DFT results

Formula, Symmetry, System, Method, Remark, Result, experiment
AuNbS2(10-10) surface, P-6m2, -, PBE, -, surface energy 1.02 J/m², -
Ba3(BO3)As, P6_3/mmc, -, r²SCAN+rVV10, -, calculated density 4.99 g/cm3; energy above the convex hull of competing phases -43 meV/atom; E_coh per atom 5.65 eV atom⁻¹, -
ZnTe doped to 10^20.3 cm⁻³ with phosphorus and grown at 1000 °C with the anion chemical potential a fraction 0.5 of the way from the anion-poor to the anion-rich limit, -, -, HSE (33% exact exchange) defect energies in mass action, -, log₁₀ of the hole density in cm⁻³ 20.27; log10 of the compensating charge concentration in cm⁻³ 18.87, -
Ba4O3I2, C222, -, r²SCAN+rVV10, -, calculated energy band gap 2.23 eV, -
Y2Rh2Al, C2/c, -, r²SCAN, -, formation enthalpy -0.93 eV atom⁻¹, -
WTe2 (tungsten(IV) telluride), P6_3/mmc, -, HSE06+D3, -, formation enthalpy -0.13 eV atom⁻¹, "WTe2 (Pmn21): formation enthalpy -38 kJ/mol (single crystal, 298.15 K, fluorine combustion calorimetry)"
Si junction formed by a 0.08 s drive-in at 1150 °C from a 60 nm layer with 2.6×10²⁰ cm⁻³ P into a background doping of 1×10¹⁷ cm⁻³ B, -, -, VASP (LDA), -, drive-in distance 13.3 nm; R_sheet 93.4 Ω/sq; junction abruptness 1.31 nm/decade; surface active concentration C_act 24.2 10¹⁹ cm⁻³, -
YAgSe2, Pnma, -, r²SCAN+rVV10, -, formation enthalpy -1.42 eV atom⁻¹, -
"GeO2 doped to 10^18 cm⁻³ with gallium, grown at 1300 °C in 10^0 bar of hydrogen with the anion chemical potential a fraction 1 of the way from the anion-poor to the anion-rich limit, and subsequently annealed at 1300 °C", -, -, our DFT code (r²SCAN), "hydrogen from H2 or its compound with the anion, whichever gives it the lower chemical potential", EF at room temperature 0.118 eV; acceptor ionisation energy 0.112 eV; log10 of the solid solubility limit in atoms/cm³ 20.78; chemical-potential supersaturation -1.75 eV, -
SrCu2Si(0001) surface, P6_3/mmc, alternative slab cut, r²SCAN+rVV10, -, E_vac − EF 2.77 eV, -
HfNF, P213, -, r²SCAN, -, formation enthalpy -2.60 eV atom⁻¹, -
"BN: monolayer hexagonal BN with 3 Si added, structure 2e857d", -, -, our DFT code (PBEsol), -, ΔE vs. initial structure -6.68 eV, -
Rh3Te4, C2/m, -, r²SCAN, -, total magnetic moment per atom 0.00 Bohr magnetons per atom, -
NbOBr2 (niobium oxydibromide), C2, -, r²SCAN+D4, -, calculated density 4.79 g/cm3; energy above the convex hull of competing phases -43 meV/atom, -
B2 HfOs(110) surface, -, -, r²SCAN, -, E_vac − EF 4.54 eV, -
SmPdP(10-12) surface, P6_3/mmc, -, r²SCAN, -, E_vac − EF 3.30 eV, -
"GaN: GaN with 1 C, 1 Si and 2 H added, and 1 Ga removed, in charge state +2, structure 700ba7", -, -, our DFT code (PBEsol), -, ΔE vs. initial structure 0.02 eV, -
KLiNb2O6, R3, -, HSE06+D3, -, volume per atom 12.0 Å^3/atom, -
"niobium-doped WS2 containing 25 mol% MoS2, with a dopant concentration of 10^17.5 cm⁻³, grown at 1025 °C and anion share 1", -, -, VASP (PBEsol with hybrid band edges), -, log₁₀ of the hole density in cm⁻³ 16.66; acceptor ionisation energy 0.184 eV; chemical-potential supersaturation -1.38 eV, -
"zb-AlGa3N4 layer (thickness d = 20 µm, doping N = 2 × 10¹⁵ cm⁻³)", -, -, Band-to-band tunnelling model with HSE06 gap and PBE momentum matrix elements, an upper limit, log₁₀ J_tun at breakdown -20 A/cm², -
NpAg2Au2, C2/m, -, r²SCAN, -, formation enthalpy -0.30 eV atom⁻¹, -
La3Ni4, Immm, -, r²SCAN, -, calculated density 7.28 g/cm3; energy above the convex hull of competing phases 10 meV/atom; E_coh per atom 4.60 eV atom⁻¹; total DOS at the Fermi energy 0.82 per eV per atom, -
Ca5HO4, I4/m, -, r²SCAN+rVV10, -, volume per atom 13.9 Å^3/atom, -
ErRh4B4, P42/nmc, -, r²SCAN, -, calculated density 9.97 g/cm3; energy above the convex hull of competing phases 16 meV/atom; total DOS at the Fermi energy 0.46 per eV per atom, -